First-principles data

crystal & system & method & remark & result \\
\hline
an O vacancy in a stack of amorphous HfO2 between W(110) electrodes with 6.2 more O per nm² & 1.5 Å from the electrode's outer plane at interface 1, at a site bonded to 1 Hf + 2 W, 8.8×10¹³ per cm² & LAK & one site in one model & number of electrons the electrode gains from the defect, from Bader analysis 0.99 \\
interstitial O in a stack of monoclinic HfO2(010) between Mo(110) electrodes with 5.6 more O per nm² & 1.5 Å from the electrode's outer plane at interface 2, 9.4×10¹³ per cm² & PBEsol & one site in one model & number of electrons the electrode gains from the defect, from Bader analysis -0.86; net atomic charge of O from Bader analysis -1.14 e \\
La occupying one Zr site in a stack of orthorhombic-phase Hf0.5Zr0.5O2 between (111)-oriented TiN electrodes & 2.5 Å from the electrode's outer plane at interface 1, at a site bonded to 6 O, 6.3×10¹³ per cm² & PBEsol & one site in one model & number of electrons the electrode gains from the defect, from Bader analysis 0.08; net atomic charge of La from Bader analysis 1.81 e \\
interstitial N in an W(110)-electroded amorphous Al2O3 stack with an areal O excess of 6.2 nm⁻² & 1.3 Å from the electrode's outer plane at interface 1, 8.8×10¹³ per cm² & r²SCAN & one site in one model; the defect moves or rebonds away from this site & number of electrons the electrode gains from the defect, from Bader analysis -1.30; minimum bond length at the N atom (N–Al bond) 1.86 Å; net atomic charge of N from Bader analysis -1.72 e \\
substitutional Ti at the Si site in an amorphous SiO2 stack between Ru(0001) electrodes with 1.1 extra O/nm² & 2.6 Å from the electrode's outer plane at interface 1, at a site bonded to 4 O, 10.5×10¹³ per cm² & LAK & one site in one model & number of electrons the electrode gains from the defect, from Bader analysis 0.00; net atomic charge of Ti from Bader analysis 2.28 e \\
substitutional Al at the Si site in an amorphous SiO2 stack between W(110) electrodes with 1.8 extra O/nm² & 3.0 Å from the electrode's outer plane at interface 1, in the amorphous SiO2, at a site bonded to 4 O, 8.8×10¹³ per cm² & LAK & one site in one model; includes another atom's leaving its site & number of electrons the electrode gains from the defect, from Bader analysis -0.56; net atomic charge of Al from Bader analysis 2.60 e \\
interstitial H in a stack of monoclinic HfO2(001) between TaN(001) electrodes & 8.6 Å from the electrode's outer plane at interface 1, in the monoclinic HfO2, 7.5×10¹³ per cm² & LAK & one site in one model & number of electrons the electrode gains from the defect, from Bader analysis 0.06; net atomic charge of H from Bader analysis -0.62 e \\
interstitial carbon in a monoclinic HfO2(010) stack between TiN(001) electrodes & 2.1 Å from the electrode's outer plane at interface 1, 9.4×10¹³ per cm² & HSE06 & one site in one model; the defect moves or rebonds away from this site; includes another atom's leaving its site & number of electrons the electrode gains from the defect, from Bader analysis -1.65; net atomic charge of C from Bader analysis -1.82 e \\
interstitial O in a stack of amorphous Al2O3 sandwiched between Mo(110) electrodes, with an excess of 6.2 O per nm² & 3.5 Å from the electrode's outer plane at interface 1, in the amorphous Al2O3, 8.9×10¹³ per cm² & LAK & one site in one model; the defect moves or rebonds away from this site & number of electrons the electrode gains from the defect, from Bader analysis -1.03; net atomic charge of O from Bader analysis -1.72 e \\
interstitial O in a stack of amorphous Al2O3 between Ru(0001) electrodes & 1.4 Å from the electrode's outer plane at interface 1, 10.5×10¹³ per cm² & HSE06 & one site in one model; run without spin & number of electrons the electrode gains from the defect, from Bader analysis -1.03; net atomic charge of O from Bader analysis -1.34 e \\
H in place of O in a stack of (001) monoclinic HfO2 between (001) TaC electrodes & 1.9 Å from the electrode's outer plane at interface 1, at a site bonded to 2 Hf + 1 Ta, 7.5×10¹³ per cm² & LAK & one site in one model; includes another atom's leaving its site & number of electrons the electrode gains from the defect, from Bader analysis 0.45; net atomic charge of H from Bader analysis -0.65 e \\
Si substituting for Hf in a stack of amorphous HfO2 sandwiched between Ti3AlC(001) electrodes & 3.2 Å from the electrode's outer plane at interface 1, in the amorphous HfO2, at a site bonded to 1 Al + 5 O, 7.2×10¹³ per cm² & HSE06 & one site in one model; run without spin & number of electrons the electrode gains from the defect, from Bader analysis -0.21; net atomic charge of Si from Bader analysis 3.29 e \\
interstitial N in a W(001)/orthorhombic Hf0.5Zr0.5O2/W(001) stack & 1.5 Å from the electrode's outer plane at interface 1, 7.5×10¹³ per cm² & r²SCAN & one site in one model & number of electrons the electrode gains from the defect, from Bader analysis -1.25; minimum bond length at the N atom (N–W bond) 1.95 Å; net atomic charge of N from Bader analysis -1.64 e \\
substitutional Y at the Si site in an amorphous SiO2 stack between Mo(110) electrodes with 1.8 extra O/nm² & 3.9 Å from the electrode's outer plane at interface 1, in the amorphous SiO2, at a site bonded to 4 O, 8.9×10¹³ per cm² & HSE06 & one site in one model; the defect moves or rebonds away from this site & number of electrons the electrode gains from the defect, from Bader analysis -0.43; net atomic charge of Y from Bader analysis 2.29 e \\
interstitial O in a stack of monoclinic HfO2(010) between Pt(111) electrodes & 1.9 Å from the electrode's outer plane at interface 2, 9.4×10¹³ per cm² & PBEsol & one site in one model & number of electrons the electrode gains from the defect, from Bader analysis -0.82; net atomic charge of O from Bader analysis -1.07 e \\